DFT results

| formula | symmetry | system | functional | remark | result |
|---|---|---|---|---|---|
| LaGaBiSb | C222$_1$ | - | r2SCAN+rVV10 | - | redness a* less yellowness b* 2.1 |
| Ca3(BO3)2 | R-3c | (01-12) surface | r²SCAN | - | surface energy 0.85 J/m² |
| BiScSe | Pnma | - | r²SCAN | - | density 7.05 g/cm³; energy above competing phases 169 meV/atom; cohesive energy 4.07 eV/atom |
| Sc$_7$ZrN$_8$ | Fm-3m | - | r²SCAN | - | density 4.70 g/cm³; energy above competing phases -3 meV/atom; cohesive energy 6.69 eV/atom; states at Fermi level 0.11 per eV per atom |
| Ge$_2$WO$_5$ | P2$_1$/c | - | r²SCAN | - | bulk modulus 16 GPa |
| FeNb$_3$Se$_6$ | P6$_3$22 | - | r²SCAN | - | density 6.59 g/cm³; energy above competing phases 5 meV/atom; cohesive energy 4.84 eV/atom; states at Fermi level 0.49 per eV per atom |
| Na$_2$MnTeO$_6$ | R3 | - | HSE06 with independent particles | - | Abbe number on HSE06's bands 19.6; electronic permittivity by independent particles on HSE06's bands 3.70; absorption coefficient at 193 nm on HSE06's bands 52.85 per μm |
| Dy$_4$CoCu$_3$ | Pmm2 | - | r²SCAN | 4f moments left out; the magnetic order is undecided | net magnetic moment 0.00 μB per atom |
| 4H-SnS2 | P63mc | - | r²SCAN | - | electron-phonon coupling λ with 0.1 electrons per atom in r2SCAN 0.89; logarithmic mean energy of the phonons that couple with 0.1 electrons per atom in r2SCAN 18.7 meV; superconducting temperature by anisotropic theory with 0.1 electrons per atom in r2SCAN 12.8 K; superconducting temperature with 0.1 electrons per atom in r2SCAN 12.8 K |
| pyrite-type magnesium peroxide | - | - | AMSET (on r2SCAN's bands) | - | mobility of electrons in the photodiode 8.6 cm²/(V s); mobility of holes in the photodiode 4.4 cm²/(V s) |
| cadmium germanium phosphide chalcopyrite | - | (001)-oriented surface | r2SCAN+rVV10 | - | surface energy 0.97 J/m² |
| RbK2Ag3As2 | R-3m | temperature: 600, bands: hse06, carriers: holes, doping: 19 | AMSET without the carriers' screening of phonons (r2SCAN's bands fitted to HSE06's, without spin-orbit coupling) | - | Seebeck coefficient with 10¹⁹ holes per cm³ at 600 K by AMSET 444 μV/K; peak power factor with holes at 600 K by AMSET 9.1 μW/(cm K²); peak power factor with holes at 600 K by AMSET along the best axis 17.3 μW/(cm K²); ratio of the best axis's peak power factor with holes at 600 K by AMSET to the worst axis's at that doping 2.9; peak figure of merit with holes at 600 K for an assumed lattice 0.39 |